Within HSE, interstitial Ag (Ag_i) in ordered Hf0.5Zr0.5O2 (Cmmm) (remark: a lower state may be missing; the carriers may be the host's own; less sure for a partly filled d or f shell; the host's gap may be too narrow; this method missed its lab check) is found to have a transition level above valence band (+3/+2) of 1.02 eV, a transition level below conduction band (+3/+2) of 4.34 eV, a transition level above valence band (+2/+1) of 1.51 eV, a transition level below conduction band (+2/+1) of 3.85 eV, a transition level above valence band (+1/-1) of 4.67 eV and a transition level below conduction band (+1/-1) of 0.69 eV. Cl diffusion along the coincidence interface of Cu(111) with N-terminated wurtzite AlN(000-1) (periodic interface cell with 13:9 surface cells, 13.9° between the lattices, AlN strain -2.2% × -2.2%) was studied in RPBE (remark: the same calculation in r2SCAN missed its lab check; an idealized interface; the cell's two interfaces act on each other across the thin layer), where its activation energy including any defect formation (along [-101]) equals 0.61 eV, its activation energy including any defect formation (along [1-21]) equals 0.61 eV, its activation energy in the easiest direction minus the bulk's equals -0.64 eV and its activation energy in the easiest direction minus the bulk's, plus the segregation energy equals -1.97 eV. Within RPBE//rev-vdW-DF2, the elementary step *CH3CH2I → *CH2CH2I + *H on Ir(111) in the presence of 1.9 adsorbed MeCp per nm² (1.61 nm² surface supercell) (remark: further bonds break past the saddle) is found to have a reverse activation barrier from the separately adsorbed products of 0.21 eV. Within CCSD(T)//ωB97X-D3(BJ), the gas-phase dissociative attachment of an electron to Co(O2CH)2 (ionic fragment: rearranged Co(O2CH)⁻, neutral fragment: O2CH) (remark: not checked against measurements) is found to have a thermochemical threshold energy at 0 K of 3.88 eV. Within rev-vdW-DF2, Si3H8* → SiH3SiH2* + SiH3* on Si-precovered (14.4 nm⁻²) Ru/Si-terminated CsCl-type RuSi(110) (0.97 nm² surface supercell) (remark: not checked against measurements; the surface itself rearranges) is found to have a reaction energy (each species adsorbed separately) of -0.54 eV. Within DD-RSH-CAM, a substitutional Ca impurity at the Ge site (Ca_Ge) in ordered Ge0.25Si0.75 (P-4m2) (alloy with ordered site occupancies) (remark: a charge may not be stable; may be too deep; this method missed its lab check) is found to have a transition level below conduction band (-1/-2) of 0.12 eV. Within HSE06 on HSE06+D3(BJ) geometries, a Si atom (bonded to 3 O at 1.61 to 1.63 Å and 1 Si at 2.42 Å; 1.4 Å from the defect's centre; 3.5 Å into the amorphous SiO2 from the interface) at an O vacancy (charge 0; 2.7 Å into the amorphous SiO2 from the interface) in a stack of a-SiO2/ML-MoS2 (remark: one small model of the interface) is found to have an intrinsic-atomic-orbital (IAO) charge of Si (ground state) of 1.45 e. the reaction Ti(CH3)Cl3* → Ti(CH2)Cl3* + H* on Al-terminated γ-TiAl(110) precovered with 3.7 CH3CH(CH2)CH3 per nm² (1.37 nm² surface supercell) was studied in RPBE//rev-vdW-DF2 (remark: the barrier may be too high, as the path starts above the reactants' lowest state; the surface itself rearranges; the layer rearranges into a higher form than its reference, and a lower one may exist; may include a further rebuilding of the surface), where its energy of the transition state less that on the clean surface, both relative to the gas equals 2.20 eV. diffusion of the pair of substitutional Sb and a vacancy on Si sites along the (211) twin boundary in C11b WSi2 was studied in GGA-PBEsol (remark: not checked against measurements), where its segregation energy from the same defect in bulk WSi2 (negative if bound) equals -1.55 eV. Within B3LYP-D4/C-PCM, the first intermediate on the reaction path for Hf–O cleavage by HF2⁻(aq) in HfO2 modeled as the Hf(OH)3-OHf(OH)3 cluster (4 further explicit waters, etchant at 1 mol/L, a path on which the metal first binds the new group; at this point: with the bond whole and a new group other than water on the metal) is found to have a Hf-O distance (bond to the leaving group) of 2.146 Å, a Hf-F distance (new bond) of 2.008 Å and an angle between the new bond and the bond to the leaving group of 169 degrees. gaseous Mo(CO)3(PMe3) (name: tricarbonyl(trimethylphosphine)molybdenum) was studied in binary-encounter-Bethe (BEB) theory on G0W0 levels//ωB97X-D3(BJ) (remark: not checked against measurements), where its electron-impact ionization rate coefficient (Maxwellian electrons, kT = 2 eV) equals 1.9e-15 m³/s, its electron-impact ionization rate coefficient (Maxwellian electrons, kT = 3 eV) equals 1e-14 m³/s, its electron-impact ionization rate coefficient (Maxwellian electrons, kT = 5 eV) equals 5e-14 m³/s and its electron-impact ionization rate coefficient (Maxwellian electrons, kT = 10 eV) equals 2.2e-13 m³/s. As on Ga's site next to Sn on Ga's site in zinc-blende GaAs (F-43m) (charge 0, spin 1/2, about Cs symmetry, nucleus: Ga with 4 As at 2.45 to 2.46 Å, 8.1 Å from the atom with the most spin, mean of 2 alike) was studied in r2SCAN on HSE06 geometries (remark: the isotropic part lacks core polarization; in a test radical the isotropic part was over 25% off the all-electron value), where its isotropic ⁶⁹Ga hyperfine coupling a equals 47.7 MHz and its axial ⁶⁹Ga hyperfine coupling b (A∥ = a + 2b) equals 0.89 MHz. A Zn atom (bonded to 5 O; 2.92 Å from the defect) at interstitial H (charge -1; as a hydroxyl; nearest metals Zn at 2.4 Å, Zn at 2.9 Å, In at 2.9 Å, Zn at 2.9 Å and In at 3.0 Å) in indium zinc oxide (amorphous, 1 In per 3 Zn) was studied in r²SCAN (remark: not checked against measurements; a learned potential made the glass; it may ionize in a larger cell; metals trap two of the electrons, and in HSE06 such forms are almost never as stable as charge +1; includes a lasting rearrangement of the glass; without the cell's charged background, about 0.2 eV higher per unit of positive charge; with the core hole its sign may differ), where its initial-state Zn 1s binding-energy shift (relative to its element's mean in the defect-free film) equals -0.40 eV and its initial-state Zn 1s binding-energy shift (relative to the same atom without the defect) equals 0.09 eV. Within HISS, the vacancy-O pair (V_N–O_N) in β-N4Si3 (on N bonded to 3 Si at 1.73 Å on average and N bonded to 3 Si at 1.74 Å on average, magnetization 0 μB per cell at charge -2 and 1 μB per cell at charge -3) (remark: such values missed their lab check) is found to have a vertical photoionization energy (electron release from charge -3) of 1.99 eV and a vertical emission energy if radiative (hole capture at charge -3) of 4.64 eV. Within PBE0-D3(BJ) on r2SCAN+rVV10 geometries, the reaction Hf-O + NH3 → Hf-NH2 + H-O of one molecule with one Hf-O bond in La2Hf2O7 glass (one representative site: d(Hf–O) = 2.02 Å, attacked Hf neighbors 6 O, leaving O neighbors 2 Hf + 1 La, ∠Hf–O–X = 104°, 138° from this bond) (remark: a learned potential made the glass) is found to have a calculated gap of the cell at Γ (before the molecule comes) of 5.87 eV and a calculated gap of the cell at Γ (with the molecule beside it, before it reacts) of 5.95 eV. Within HSE, Ga_i near the amorphous SiO2/amorphous InGaZnO4 interface, model 2 (within amorphous SiO2, 2.3 Å off interface 2, attached to 4 O in charge state q = +3, to 1 O in charge state q = +1) (remark: one site in one model; shallow levels aren't counted; its depth differs with its charge) is found to have a stable charge with the Fermi level at the VBM of amorphous InGaZnO4 of 3 e and a stable charge with the Fermi level at the CBM of amorphous InGaZnO4 of 1 e.